Simulation summary

We ran PBEsol on CdAuRhY in Pmmm and found that its calculated band gap is 0.00 eV.